{"formula": "monoclinic MnCu3Fe6Al6", "sg": "C2", "case": "+1% biaxial (010) strain at constant perpendicular cell length", "xc": "PBEsol", "mean distance to the nearest neighbour [Å]": 2.425, "shortest distance from Cu to its first shell of neighbours [Å]": 2.452, "longest distance from Cu to its first shell of neighbours [Å]": 3.057}
{"formula": "trigonal ordered In0.5Al0.5As", "sg": "P3m1", "xc": "PBEsol", "density [g/cm³]": 4.753, "mean distance to the nearest neighbour [Å]": 2.518, "lattice constant a [Å]": 4.149, "lattice constant c [Å]": 13.67, "mean distance from the As site to its 4 nearest neighbours [Å]": 2.550}
{"formula": "D022 NbPd3", "case": "(110)-plane biaxial strain: -3%", "xc": "r2SCAN", "strain normal to the (110) plane [%]": 2.936}
{"formula": "rhombohedral BaCaBiBr", "sg": "R-3m", "xc": "SevenNet-0 (machine-learned potential)", "elastic constant C44 [GPa]": 13.08, "Poisson's ratio (Hill average)": 0.365, "longitudinal speed of sound in a polycrystal [km/s]": 2.805, "transverse speed of sound in a polycrystal [km/s]": 1.291, "elastic Debye temperature [K]": 126.0}